Simulation summary

RPBE gives S diffusion along the Rh(111)/N-terminated WC-type TaN(0001) coincidence interface (16:13 supercell match, relative rotation 13.9°, with the strain (1.5% and 1.5%) applied to TaN) (remark: the same calculation in r2SCAN missed its lab check; an idealized interface) a substitutional S energy relative to the most stable S site there of 0.08 eV and an energy of the S–vacancy pair on the Rh lattice sites above the S ground-state configuration there of 0.00 eV. transition-state theory with Eckart tunneling on r²SCAN-D4//ωB97X-D3(BJ) predicts that the gas-phase protolysis Rh(EtCp)(cod) + HCOOH → Rh(HCOO)(cod) + EtCpH (EtCpH: 1-ethylcyclopentadiene, cod: 1,5-cyclooctadiene) (remark: the same calculation in ωB97M-V missed its lab check on rates; part of the path wasn't followed, so the barrier may be higher) has a log10 of the high-pressure-limit rate constant (cm³ molecule⁻¹ s⁻¹) at 100 °C of -25.2, a log10 of the high-pressure-limit rate constant (cm³ molecule⁻¹ s⁻¹) at 200 °C of -23.1, a log10 of the high-pressure-limit rate constant (cm³ molecule⁻¹ s⁻¹) at 300 °C of -21.6 and a log10 of the high-pressure-limit rate constant (cm³ molecule⁻¹ s⁻¹) at 400 °C of -20.6.